Calculated properties

r²SCAN gives Al3Ca2Ge (R-3m) a real part of the dielectric constant at a wavelength of 633 nm of -9.1 and an imaginary part of the relative permittivity at 633 nm of 20.
r²SCAN+rVV10 gives rubidium hydrosulfide (P21/m) an n-type DOS effective mass of 0.40 m_0, a CB effective density of states at 300 K of 6.4e+18 per cm³, a CB1–CB2 separation of 0.39 eV, a valence-band hole effective mass of 2.0 m_0, a valence-band density-of-states effective mass of 2.3 m_0 and a Nv at 300 K of 8.5e+19 per cm³.
r²SCAN gives Rh5Ge2Si (Pbam) an interband ε2 averaged over 800–2500 nm of 37.
r²SCAN+U+rVV10 predicts that VSn2I6 (C2/m) has an E_hull of 20 meV atom⁻¹, a calculated density of 5.04 g cm⁻³ and a formation enthalpy with spin-orbit coupling of -0.567 eV per atom.
r²SCAN gives TaRh5In4 (P4/mmm) an electronic density of states at the Fermi level N(EF) of 0.50 per eV per atom.
r²SCAN predicts that TiNi4Si2 (P42/mnm) has a ρλ figure of merit along the worst transport axis of 26.0 ×10⁻¹⁶ Ω m².
r²SCAN+rVV10 gives CsSnBr3 (P4/mbm) a Cs 5p PDOS per atom integrated over occupied states of 6.0, a normalized first moment of the occupied Cs 5p projected density of states about the VBM of -9.27 eV, a Sn 5s PDOS per atom integrated over occupied states of 1.9, a normalized first moment of the occupied Sn 5s projected density of states about the VBM of -6.46 eV, a Sn 5p PDOS per atom integrated over occupied states of 1.5 and a Br 4p PDOS per atom integrated over occupied states of 5.5.
r²SCAN predicts that AlV2Nb (P4/mmm) has a shortest Nb–V bond length of 2.71 Å and a shortest V–Al bond length of 2.75 Å.
r²SCAN+rVV10 shifted to the HSE06 gap gives AsOF (P21/c) a refractive index at 589 nm in a direction 28° from the a axis of 1.70, a RI at 589 nm (50° from the c axis) of 1.79 and a real part of the refractive index for E ∥ b at 589 nm of 1.86.
r²SCAN gives Co2La2Cl (P-6m2) a reflectance at 450 nm of 42 %, a reflectance at 550 nm of 47 %, a reflectance at 633 nm of 43 % and a reflectance at 650 nm of 40 %.
r²SCAN gives Zr3NiRhCuAl3 (P-6) an abs. cross section per particle volume (small sphere in water, 400–700 nm) of 14 μm²/μm³ and an abs. cross section per particle volume (small sphere in water, 700–1350 nm) of 3.4 μm²/μm³.
r²SCAN+U predicts that Ca3Cr2O7 (I4/mmm) has a total magnetic moment per atom of 0.00 μ_B/atom.
r²SCAN+rVV10 predicts that silver telluride (P4212) has an Ag 4d PDOS per atom integrated over occupied states of 9.9, an occupied Ag 4d band center relative to the Fermi level of -4.47 eV, a Te 5s PDOS per atom integrated over occupied states of 1.9, an occupied Te 5s band center relative to the Fermi level of -11.34 eV, a Te 5p PDOS per atom integrated over occupied states of 4.6 and an occupied Te 5p band center relative to the Fermi level of -2.74 eV.
r²SCAN+rVV10 predicts that ScY2Sb2 (P4/mbm) has a bulk elastic modulus of 72 GPa.
r²SCAN predicts that Au2SrF8 (Pnnm) has an n-type DOS effective mass of 12 m_0, a CB effective density of states at 300 K of 1e+21 per cm³, a CB1–CB2 separation of 0.00 eV, a valence-band hole effective mass of 13 m_0, a valence-band density-of-states effective mass of 18 m_0 and a Nv at 300 K of 1.9e+21 per cm³.
r²SCAN predicts that GaPt2Sc2 (Immm) has an interband ε2 averaged over 800–2500 nm of 25.
r²SCAN+rVV10 gives AlPdCaBa (R3m) an abs. cross section per particle volume (small sphere in water, 400–700 nm) of 52 μm²/μm³ and an abs. cross section per particle volume (small sphere in water, 700–1350 nm) of 6.0 μm²/μm³.
r²SCAN+rVV10 predicts that Bi2PdHo5 (Pnma) has a Pd site magnetic moment without 4f moments of 0.03 Bohr magnetons.
r²SCAN predicts that HfFe4As2 (P42/mnm) has an electric field gradient Vzz at As of -1.41 ×10²¹ V/m², an EFG asymmetry (As) of 0.39, a size of the As NMR quadrupolar coupling CQ of 10.6 MHz and a maximum arsenic nuclear quadrupole resonance (NQR) frequency of 5.42 MHz.
r²SCAN predicts that InIrMg2Ba (P4/mmm) has an E_f of -0.40 eV per atom.
r²SCAN+rVV10 gives Bi2Ba3O (Pbam) a Ba 5p PDOS per atom integrated over occupied states of 5.9, a normalized first moment of the occupied Ba 5p projected density of states about the VBM of -13.40 eV, a Bi 6s PDOS per atom integrated over occupied states of 1.8, a normalized first moment of the occupied Bi 6s projected density of states about the VBM of -10.20 eV, a Bi 6p PDOS per atom integrated over occupied states of 4.3 and a normalized first moment of the occupied Bi 6p projected density of states about the VBM of -1.60 eV.
r²SCAN+rVV10 gives NpNaKSe3 (P21/m) an electron effective mass m* of 30.00 m_0.
HSE predicts that Ra2AsCl (R-3m) has a computed minimum vertical gap between the valence and conduction bands of 1.79 eV, a computed SOC-corrected band gap of 1.70 eV and a computed smallest same-k valence-to-conduction gap with SOC of 1.70 eV.
r²SCAN+U+rVV10 predicts that CsLaCo2Br8 (R-3) has a size of the La NMR quadrupolar coupling CQ of 7.31 MHz, a maximum lanthanum nuclear quadrupole resonance (NQR) frequency of 1.57 MHz, an electric field gradient Vzz at Co of 0.77 ×10²¹ V/m², an EFG asymmetry (Co) of 0.00, a size of the Co NMR quadrupolar coupling CQ of 7.81 MHz and a maximum cobalt nuclear quadrupole resonance (NQR) frequency of 1.67 MHz.
r²SCAN + SOC predicts that C16H14Br2N2O2 (P21/c) has a r2SCAN-calculated gap including spin-orbit effects of 3.69 eV.
r²SCAN predicts that BaAg8S5 (P21/m) has an E_f of -0.47 eV per atom.
r²SCAN predicts that SrPt4In6 (I-42m) has a volume of 22.6 Å³ per atom.
r²SCAN+rVV10 predicts that C12H14Cl2N2O8 (P-1) has a bulk elastic modulus of 17 GPa.
r²SCAN gives Ga8Ni3Ba3 (Immm) a volume of 21.3 Å³ per atom.
r²SCAN+rVV10 shifted to the HSE06 gap gives CsSbS6 (P21/c) a computed optical absorption onset relative to Eg of 0.12 eV, an energy at which direct absorption first reaches 10 per micrometre of 2.95 eV, a direct optical absorption coefficient α at λ = 589 nm of 0.00 per μm and an ideal solar cell efficiency for a 0.5 μm thick absorber with direct absorption only of 12.9 %.
r²SCAN+rVV10 gives CH8BLiN2O (C2/c) a hole effective mass along [010] of 9.4 m_0, a hole mass mh at 2 degrees from [101] of 14 m_0 and a hole mass mh at 8 degrees from [10−1] of 27 m_0.
r²SCAN gives SnPdNiLaAs (P4/nmm) a La-5d N(EF) per eV per La atom of 0.51, a La-4f N(EF) per eV per La atom of 0.069, a Ni-3d N(EF) per eV per Ni atom of 0.58, a Pd-4d N(EF) per eV per Pd atom of 0.31, a Sn-5s N(EF) per eV per Sn atom of 0.028 and a Sn-5p N(EF) per eV per Sn atom of 0.49.